Computed values

## RbLi6OsO6 (space group R-3m)
DFT-r2SCAN results
first-neighbor distance r(Li–O): 1.93 Å
first-neighbor distance r(Os–O): 2.00 Å
first-neighbor distance r(Rb–Li): 2.96 Å

## Cu2ZnSe3 (space group Cc)
DFT-r2SCAN results
first-neighbor distance r(Cu–Se): 2.36 Å
first-neighbor distance r(Zn–Se): 2.43 Å

## Nd2RhSi3 (space group P6/mmm)
DFT-r2SCAN results
first-neighbor distance r(Rh–Si): 2.36 Å
first-neighbor distance r(Nd–Si): 3.18 Å

## C7H7CuNO6 (space group C2/c)
r2SCAN+rVV10 results
first-neighbor distance r(H–O): 0.99 Å
first-neighbor distance r(H–C): 1.08 Å
first-neighbor distance r(C–O): 1.25 Å
first-neighbor distance r(N–C): 1.34 Å
smallest carbon–carbon separation d_min: 1.39 Å
first-neighbor distance r(Cu–O): 1.93 Å

## CsFe(SO4)2 (space group P-3m1)
r2SCAN+U results
first-neighbor distance r(S–O): 1.45 Å
first-neighbor distance r(Fe–O): 1.99 Å
first-neighbor distance r(Cs–O): 3.18 Å

## PaNF (space group R-3m)
DFT-r2SCAN results
first-neighbor distance r(Pa–N): 2.26 Å
first-neighbor distance r(Pa–F): 2.58 Å

## C15H11BrO (space group P-1)
r2SCAN+rVV10 results
first-neighbor distance r(C–H): 1.08 Å
first-neighbor distance r(C–O): 1.23 Å
smallest carbon–carbon separation d_min: 1.35 Å
first-neighbor distance r(C–Br): 1.91 Å

## ZrVBr6 (space group P-31m)
r2SCAN+U+rVV10 results
first-neighbor distance r(V–Br): 2.63 Å
first-neighbor distance r(Zr–Br): 2.64 Å

## Y8Ti (space group I4/mmm)
DFT-r2SCAN results
smallest yttrium–yttrium separation d_min: 3.43 Å
first-neighbor distance r(Y–Ti): 3.48 Å

## SrGa2 (space group Imma)
DFT-r2SCAN results
smallest gallium–gallium separation d_min: 2.69 Å
first-neighbor distance r(Sr–Ga): 3.17 Å

## Cs2TlZn3F12 (space group R-3m)
DFT-r2SCAN results
first-neighbor distance r(Zn–F): 1.93 Å
first-neighbor distance r(Tl–F): 2.17 Å
first-neighbor distance r(Cs–F): 3.18 Å

## Ho2Co2Al (space group Immm)
DFT-r2SCAN results
smallest cobalt–cobalt separation d_min: 2.27 Å
first-neighbor distance r(Co–Al): 2.55 Å
first-neighbor distance r(Ho–Co): 2.90 Å